DFT results

The reaction Si3H8(g) → Si2H5* + SiH3* (dissociative adsorption) at the two atoms of the upper terrace's last dimer (bare Si and bare Si) on stepped Si(001)-(2×1) with rebonded SB steps, H-terminated except at the reaction site (4.73 nm² cell) was studied in transition-state theory on rev-vdW-DF2//r2SCAN+rVV10 (remark: r2SCAN+rVV10 missed its lab check on barriers), where its log10 of the rate of crossing the barrier in s⁻¹ (from the gas at 1 Torr, per free site, 400 °C) equals 0.0, its log10 of the rate of crossing the barrier in s⁻¹ (from the gas at 1 Torr, per free site, 600 °C) equals 0.2, its log10 of the rate of crossing the barrier in s⁻¹ (from the gas at 1 Torr, per free site, 800 °C) equals 0.4, its log10 of the rate of crossing the barrier in s⁻¹ (from the gas at 1 Torr, per free site, 1000 °C) equals 0.5, its log10 of the rate constant of crossing the barrier in s⁻¹ (from the adsorbed state, 400 °C) equals 8.3 and its log10 of the rate constant of crossing the barrier in s⁻¹ (from the adsorbed state, 600 °C) equals 9.1.